{"formula": "NaLi₂F₃", "sg": "Immm", "xc": "SevenNet-l3i5 (machine-learned potential)", "remark": "without LO-TO splitting", "top zone-centre optical mode [cm⁻¹]": 420}
{"formula": "SnSi9", "sg": "I-4", "xc": "GFN1-xTB (tight binding)", "remark": "without LO-TO splitting", "top zone-centre optical mode [cm⁻¹]": 459}
{"formula": "BaReBi₂", "sg": "I4̄m2", "xc": "SevenNet-l3i5 (machine-learned potential)", "remark": "without LO-TO splitting", "top zone-centre optical mode [cm⁻¹]": 155}
{"formula": "Hg2STe", "sg": "R3m", "case": "on the lattice of Cd2STe", "xc": "PET-OMat-S (machine-learned potential)", "remark": "without LO-TO splitting", "top zone-centre optical mode [cm⁻¹]": 230}